{"compound": "hydroxyl-terminated bixbyite Y2O3(111) with 3.1 bridging OH groups per square nanometer", "system": "surface Y atom (bonded to 5 O, and to 2 C of the adsorbate; 1.6 Å below the adsorbate-free surface's top heavy atom) beside the adsorbed product of the step OH* + aniline → NHPh* + H2O, surface coverage 0.52 nm⁻²", "method": "PBEsol ΔSCF on r2SCAN+rVV10 geometries", "remark": "its lab check passed, but had no case like this; its calibration, in a metal, may not carry over; the product may have lower forms; less sure for a transition metal in a compound", "Y 3d5/2 XPS binding energy referred to the vacuum level of the surface before adsorption and calibrated to a single measured peak [eV]": 160.03}